Simulation summary

At the r2SCAN level, Hf2N2O in I4/mmm shows a lattice parameter a of 3.981 Å and a lattice parameter c of 10.82 Å.
At the r2SCAN level, paraelectric LiTaO3 shows a lattice parameter a of 5.187 Å, a lattice parameter c of 13.70 Å, a density ρ of 7.364 g/cm³, an average nearest-neighbor distance of 1.968 Å and an average distance from Li to its 3 nearest neighbors of 1.963 Å. As measured, it has a = 5.22, c = 13.763 Å (trigonal). As measured, LiTaO3 (R3c) has a density of 7450 kg/m³, or 7.45 g/cm³ (single crystal, trigonal 3m).